Simulation summary

Within r2SCAN+rVV10, amorphous Si77B23 oxynitride with 48% N (remark: a learned potential made the glass) is found to have an electronic dielectric constant ε_el of 2.95 and a static relative permittivity of 5.49.
Within r2SCAN+rVV10, amorphous Ti68Nb32 oxide (remark: a learned potential made the glass) is found to have an electronic dielectric constant ε_el of 5.27 and a static relative permittivity of 29.6.
tantalum titanium oxide glass (Ti/(Ta+Ti) = 0.1) was studied in r2SCAN+rVV10 (remark: a learned potential made the glass), where its electronic dielectric constant ε_el equals 4.34 and its static relative permittivity equals 20.9.
Within r2SCAN+rVV10, Sb–Te glass (41 at.% Sb and 59 at.% Te) (remark: a learned potential made the glass) is found to have an electronic dielectric constant ε_el of 19.8 and a static relative permittivity of 49.2.